First-principles data

| Crystal | Symmetry | System | Theory | Result |
|---|---|---|---|---|
| LiSr2BiSe (lithium strontium bismuth selenide) | P6_3/mmc | - | r2SCAN | magnetic moment 0.00 Bohr magnetons per atom |
| LaNi2B2C | I4/mmm | (213) surface, no spin | r2SCAN | surface energy per unit area 1.61 J/m² |
| Ba5IrO8 (barium iridium oxide) | P-1 | - | r2SCAN | B_0 73 GPa |
| CsHf10RhZn3Bi4 | P4mm | - | r²SCAN+rVV10, with faces that a learned potential relaxed and DFT didn't | E_form of a 5 nm particle from MLFF-relaxed slabs not re-relaxed in DFT -0.159 eV/atom |
| gallium sesquioxide | P6_3/mmc | (11-20) surface | r2SCAN | surface energy per unit area 1.39 J/m² |
| Na2TaW5N8 | Pmmn | - | r2SCAN | mass density 12.40 g/cm³; energy above the lowest-energy combination of other phases -15 meV/atom; cohesive energy per atom 6.22 eV/atom; DOS at E_F 0.07 per eV per atom |
| Sb(SeO3)F3 | P-1 | (010) surface | r²SCAN+rVV10 | ionisation energy 8.53 eV |
| Sr3Ge2Sb4 | Cc | - | r²SCANh | computed E_gap 0.94 eV |